| formula | space group | system | functional | atomic volume [Å³ per atom] |
|---|---|---|---|---|
| hafnium zirconium titanium sulfide (HfZrTi2S8) | P422, No. 89 | - | MACE-MPA-0 (machine-learned potential) | 19.7 |
| AsGaInP | P-4m2, No. 115 | (001) in-plane biaxial strain of +0.75% | PET-MAD-S 1.6 (machine-learned potential) | 24.4 |